First-principles data

PBE+D3(BJ) run on MgHgZnTe3 (space group P3m1) finished: reciprocal of the direction-averaged inverse hole effective mass = 0.145 m0
DFT-r2SCAN run on Pb₆S₃SeTe₂ (space group P2/m, no. 10) (remark: doubtful) finished: reciprocal of the direction-averaged inverse hole effective mass = 0.132 m0
optB88-vdW run on hafnium platinum sulfide HfPtS₄ (space group P2/m, no. 10) (remark: doubtful: the cell's symmetry or starting geometry may have kept it from a lower structure) finished: reciprocal of the direction-averaged inverse hole effective mass = 0.611 m0
DFT (LDA) run on BN (space group P-6m2) (remark: doubtful) finished: reciprocal of the direction-averaged inverse hole effective mass = 0.896 m0
PBE+D3 run on magnesium zinc cadmium oxide MgZn₂Cd₂O₅ (space group Cm, no. 8) finished: reciprocal of the direction-averaged inverse hole effective mass = 0.352 m0
PBE+D3 run on magnesium zinc selenide MgZnSe₂ (space group P3m1, no. 156) finished: reciprocal of the direction-averaged inverse hole effective mass = 0.349 m0
DFT-PBE run on lanthanum yttrium niobium oxide LaY₅Nb₂O₁₄ (space group C2/m, no. 12) finished: reciprocal of the direction-averaged inverse hole effective mass = 1.999 m0
rVV10 run on tungsten disulphide (space group P6₃/mmc, no. 194), free-standing 2D crystal, 2-layer slab finished: reciprocal of the direction-averaged inverse hole effective mass = 0.939 m0
DFT (LDA) run on HfSSe (space group C2/m, no. 12), free-standing 2D crystal, 5-layer slab finished: reciprocal of the direction-averaged inverse hole effective mass = 0.176 m0
optB88-vdW run on beta-vanadia (space group P2₁/m, no. 11) finished: reciprocal of the direction-averaged inverse hole effective mass = 2.777 m0
DFT-PBEsol run on Al₄As₃P (space group P6₃mc, no. 186) finished: reciprocal of the direction-averaged inverse hole effective mass = 0.318 m0, mixing enthalpy with respect to P63mc AlAs and P63mc AlP = 2.870 meV atom⁻¹
DFT-PBE run on Zn₄Cd₂S₃Se₃ (space group Cm, no. 8) finished: reciprocal of the direction-averaged inverse hole effective mass = 0.271 m0
PBE+D3(BJ) run on indium gallium selenide InGaSe₂ (space group P6₃mc, no. 186) finished: reciprocal of the direction-averaged inverse hole effective mass = 0.135 m0, Hill shear modulus = 16.27 GPa, Young's modulus E in the Hill approximation = 41.05 GPa, C11 = 74.35 GPa, C12 = 21.95 GPa
DFT-PBE run on Bi2Cl5F (space group I4/mmm) finished: reciprocal of the direction-averaged inverse hole effective mass = 0.125 m0
DFT-PBEsol run on Al₂In₂As₃Sb (space group Pmm2, no. 25) (remark: doubtful) finished: reciprocal of the direction-averaged inverse hole effective mass = 0.090 m0
DFT-r2SCAN run on Sn₂Cd₂AsP₃ (space group C2, no. 5) finished: reciprocal of the direction-averaged inverse hole effective mass = 0.119 m0, mixing enthalpy with respect to I4̄2d CdSnP₂ and I4̄2d CdSnAs₂ = 2.480 meV atom⁻¹
DFT-PBE run on Al₂GaPAs₂ (space group I4̄m2, no. 119) finished: reciprocal of the direction-averaged inverse hole effective mass = 0.212 m0
DFT-PBE run on SnGeSiN₄ (space group P2₁/m, no. 11) finished: reciprocal of the direction-averaged inverse hole effective mass = 1.527 m0
DFT-PBEsol run on magnesium zinc cadmium telluride MgZnCd₄Te₆ (space group Cm, no. 8) finished: reciprocal of the direction-averaged inverse hole effective mass = 0.190 m0, mixing enthalpy with respect to Imm2 MgCd₂Te₃ and Imm2 ZnCd₂Te₃ = 1.557 meV atom⁻¹
DFT-r2SCAN run on SnZnAsP (space group Cc, no. 9) finished: reciprocal of the direction-averaged inverse hole effective mass = 0.147 m0, maximum zone-centre phonon frequency ω_max of the modelled cell = 334.2 cm-1, mixing enthalpy with respect to I4̄2d ZnSnAs₂ and I4̄2d ZnSnP₂ = 2.403 meV atom⁻¹
DFT-PBEsol run on yttrium gallium oxide YGaO₃ (space group R3c, no. 161) finished: reciprocal of the direction-averaged inverse hole effective mass = 2.747 m0
PBEsol+D3 run on Ga₄Se₃S (space group Cm, no. 8) finished: reciprocal of the direction-averaged inverse hole effective mass = 0.305 m0
DFT-PBEsol run on Li₂HCl (space group R3̄m, no. 166) finished: reciprocal of the direction-averaged inverse hole effective mass = 0.739 m0, Hill shear modulus = 21.34 GPa, Young's modulus E in the Hill approximation = 52.66 GPa, C11 = 68.19 GPa, C12 = 25.37 GPa
rSCAN run on In₂SeS (space group P3̄m1, no. 164) finished: reciprocal of the direction-averaged inverse hole effective mass = 0.259 m0